With optB88-vdW//r2SCAN+rVV10, we obtain for the reaction Ru(tmm)(CO)3 → C7H5O3Ru* + H* (by C-H scission; Ru(tmm)(CO)3 = tricarbonyl(trimethylenemethane)ruthenium) at a full inhibitor layer of aniline (bound by aniline → C6H6N* + ½ H2; 3.0 per nm²), less one molecule per cell, on bare Rh(111) (0.99 nm² cell) (remark: not checked against measurements; its electronic state is in doubt; r2SCAN+rVV10's magnetism here may be an artefact) an E_TS − E(separated reactants) of 0.03 eV, an activation barrier from the adsorbed state of 0.89 eV, a transition-state energy difference between the inhibited and uninhibited surfaces (inhibited − uninhibited, each at its best site) of 2.68 eV and a final-state energy with products adsorbed, relative to reactants at infinite separation of -0.55 eV.
Calculations on the reaction HfCl4 → HfCl3* + Cl* at a full inhibitor layer of butyl(dimethylamino)dimethylsilane (bound by SiMe2(nBu)(NMe2) + H* → SiC6H15* + C2H7N; 2.5 per nm²), less one molecule per cell, on a-HfO2 with an OH site density of 6.7 sites/nm² (1.19 nm² cell) with ωB97M-V//r2SCAN+rVV10 (remark: not checked against measurements; an unconfirmed saddle; one patch of a glass that a learned potential made) yield an E_TS − E(separated reactants) of -0.39 eV, an activation barrier from the adsorbed state of 1.41 eV and a transition-state energy difference between the inhibited and uninhibited surfaces (inhibited − uninhibited, each at its best site) of 2.16 eV.
With r2SCAN+rVV10, we obtain for the reaction HfCl4 → HfCl3* + Cl* at a full inhibitor layer of aniline (bound by aniline → C6H6N* + H*; 2.7 per nm²), less one molecule per cell, on bare noncrystalline Al2O3 (1.11 nm² cell) (remark: not checked against measurements; one patch of a glass that a learned potential made) an E_TS − E(separated reactants) of -0.83 eV, an activation barrier from the adsorbed state of 0.98 eV, a transition-state energy difference between the inhibited and uninhibited surfaces (inhibited − uninhibited, each at its best site) of 1.79 eV and a final-state energy with products adsorbed, relative to reactants at infinite separation of -1.79 eV.
Calculations on the reaction MoCl5 → MoCl4* + Cl* at a full inhibitor layer of 1,2-ethanedithiol (bound by ethanedithiol → C2H5S2* + ½ H2; 3.4 per nm²), less one molecule per cell, on pristine W(110) (1.48 nm² cell) with rev-vdW-DF2//r2SCAN+rVV10 (remark: not checked against measurements; an unconfirmed saddle; other bonds change too; the inhibitors move aside, over an unknown barrier) yield an E_TS − E(separated reactants) of -5.09 eV, an activation barrier from the adsorbed state of 0.13 eV and a transition-state energy difference between the inhibited and uninhibited surfaces (inhibited − uninhibited, each at its best site) of 1.05 eV.
Calculations on the reaction [C6H17N2Si]* + Ru(acac)3 → acac* + [C6H17N2Si]Ru(acac)2* (Ru(acac)3 = tris(acetylacetonato)ruthenium) at a full inhibitor layer of bis(dimethylamino)dimethylsilane (bound by SiMe2(NMe2)2 → SiC6H17N2* + ½ H2; 1.9 per nm²) on pristine Ru(0001) (1.57 nm² cell) with rev-vdW-DF2//r2SCAN+rVV10 (remark: not checked against measurements; from a constrained structure, not a true saddle) yield an E_TS − E(separated reactants) of 2.55 eV and an activation barrier from the adsorbed state of 3.50 eV.
Calculations on the reaction Mo(CO)6 → Mo(CO)5* + CO* at a full inhibitor layer of butyltrihydroxysilane (bound by Si(nBu)(OH)3 → SiC4H11O3* + ½ H2; 5.6 per nm²) on bare TiN(100) (1.78 nm² cell) with rev-vdW-DF2//r2SCAN+rVV10 (remark: not checked against measurements; a structure isn't fully relaxed; a surface atom is drawn up, over an unknown barrier; from a constrained structure, not a true saddle; its electronic state is in doubt) yield an E_TS − E(separated reactants) of 9.85 eV, an activation barrier from the adsorbed state of 10.11 eV and a transition-state energy difference between the inhibited and uninhibited surfaces (inhibited − uninhibited, each at its best site) of 10.42 eV.
With rev-vdW-DF2//r2SCAN+rVV10, we obtain for the reaction MoF6 → MoF5* + F* at a full inhibitor layer of acetic acid (bound by AcOH → C2H3O* + O* + ½ H2; 3.9 per nm²) on pristine Mo(110) (1.54 nm² cell) (remark: not checked against measurements; from a constrained structure, not a true saddle) an E_TS − E(separated reactants) of -0.70 eV and a transition-state energy difference between the inhibited and uninhibited surfaces (inhibited − uninhibited, each at its best site) of 1.85 eV.
Calculations on the reaction [C4H7O2]* + Hf(NMe2)4 → NMe2* + [C4H7O2]Hf(NMe2)3* (Hf(NMe2)4 = tetrakis(dimethylamido)hafnium) at a full inhibitor layer of butanoic acid (bound by nPrCOOH → C4H7O2* + ½ H2; 6.1 per nm²) on pristine Cu(111) (1.48 nm² cell) with r2SCAN+rVV10 (remark: not checked against measurements; a surface atom is drawn up, over an unknown barrier; from a constrained structure, not a true saddle) yield an E_TS − E(separated reactants) of 3.10 eV and an activation barrier from the adsorbed state of 3.70 eV.
With r2SCAN+rVV10, we obtain for the reaction O-H* + Hf(NMe2)4 → O-Hf(NMe2)3* + HNMe2 (Hf(NMe2)4 = tetrakis(dimethylamido)hafnium) at a full inhibitor layer of (dimethylamino)dimethyl(octyl)silane (bound by SiMe2(nOct)(NMe2) + H* → SiC10H23* + C2H7N; 2.8 per nm²) on amorphous SiO2 with 4.1 OH per nm² (1.45 nm² cell) (remark: not checked against measurements; a higher saddle may lie on the way; an unconfirmed saddle; one patch of a glass that a learned potential made; the slab has a lower form) an E_TS − E(separated reactants) of 1.69 eV and an activation barrier from the adsorbed state of 2.71 eV.
Calculations on the reaction HfCl4 → HfCl3* + Cl* at a full inhibitor layer of (dimethylamino)trimethylsilane (bound by SiMe3(NMe2) + H* → SiC3H9* + C2H7N; 2.8 per nm²), less one molecule per cell, on wurtzite CoO(0001) with 5.7 bridging OH per nm² (a model of cobalt's native oxide) (1.40 nm² cell) with optB88-vdW//r2SCAN+rVV10 (remark: not checked against measurements; this method nearly closes the oxide's gap) yield an E_TS − E(separated reactants) of -3.01 eV, an activation barrier from the adsorbed state of 0.23 eV, a transition-state energy difference between the inhibited and uninhibited surfaces (inhibited − uninhibited, each at its best site) of -0.46 eV and a final-state energy with products adsorbed, relative to reactants at infinite separation of -3.28 eV.
With optB88-vdW//r2SCAN+rVV10, we obtain for the reaction MoO2Cl2 → MoOCl2* + O* at a full inhibitor layer of aniline (bound by aniline → C6H6N* + ½ H2; 4.3 per nm²) on clean (110)-oriented NiAl surface (0.92 nm² cell) (remark: not checked against measurements; from a constrained structure, not a true saddle; the inhibitors move aside, over an unknown barrier; the top may be a constrained point on the way into the layer) an E_TS − E(separated reactants) of 0.86 eV and a transition-state energy difference between the inhibited and uninhibited surfaces (inhibited − uninhibited, each at its best site) of 2.66 eV.
With RPBE//r2SCAN+rVV10, we obtain for the reaction MoO2Cl2 → MoO2Cl* + Cl* on bare NiSi(010) surface, indexed in Pnma with b as the shortest axis (1.13 nm² cell) (remark: r2SCAN+rVV10 missed its lab check on barriers; a higher saddle may lie on the way; its electronic state is in doubt; the path was followed in a higher electronic state; the saddle may be that of another motion; the slab has a lower form) an E_TS − E(separated reactants) of -0.50 eV.
Calculations on the reaction Hf(NMe2)4 → C8H23HfN4* + H* (by C-H scission; Hf(NMe2)4 = tetrakis(dimethylamido)hafnium) at a full inhibitor layer of pyridine (bound by pyridine → C5H4N* + ½ H2; 4.2 per nm²), less one molecule per cell, on pristine Pt(111) (1.67 nm² cell) with r2SCAN+rVV10 (remark: not checked against measurements) yield an E_TS − E(separated reactants) of -0.03 eV, an activation barrier from the adsorbed state of 0.95 eV, a transition-state energy difference between the inhibited and uninhibited surfaces (inhibited − uninhibited, each at its best site) of 3.49 eV and a final-state energy with products adsorbed, relative to reactants at infinite separation of -0.84 eV.
With optB88-vdW//r2SCAN+rVV10, we obtain for the reaction Hf(NMe2)4 → Hf(NMe2)3* + NMe2* (Hf(NMe2)4 = tetrakis(dimethylamido)hafnium) at a full inhibitor layer of (dimethylamino)trimethylsilane (bound by SiMe3(NMe2) + H* → SiC3H9* + C2H7N; 2.8 per nm²), less one molecule per cell, on hydroxylated wurtzite ZnO(0001), with 5.6 bridging OH per nm² (1.44 nm² cell) (remark: not checked against measurements; a lower path may exist; a surface atom is drawn up, over an unknown barrier; from a constrained structure, not a true saddle; the polar slab has an unscreened field; the top may be a constrained point on the way into the layer) an E_TS − E(separated reactants) of -0.39 eV and a transition-state energy difference between the inhibited and uninhibited surfaces (inhibited − uninhibited, each at its best site) of 2.50 eV.
With rev-vdW-DF2//r2SCAN+rVV10, we obtain for the reaction RuCp2 → C10H9Ru* + H* (by C-H scission; RuCp2 = bis(cyclopentadienyl)ruthenium) on pristine Ir(111) (1.02 nm² cell) (remark: r2SCAN+rVV10 missed its lab check on barriers; a higher saddle may lie on the way) an E_TS − E(separated reactants) of -0.70 eV.
With rev-vdW-DF2//r2SCAN+rVV10, we obtain for the reaction Ru(EtCp)2 → Ru(EtCp)* + EtCp* (Ru(EtCp)2 = bis(ethylcyclopentadienyl)ruthenium) on H/Co(0001) (θ = 1 ML, fcc hollows) (0.84 nm² cell) (remark: r2SCAN+rVV10 missed its lab check on barriers; a higher saddle may lie on the way; an unconfirmed saddle) an E_TS − E(separated reactants) of 1.40 eV.